DFT results

ZrMoS₃Te (P3m1); HSE06; DOS near EF (about ±0.2 eV): 0.265 states/eV per atom
MoRuRhPt (Pmmm); PBEsol; atomic volume: 14.1 A^3/atom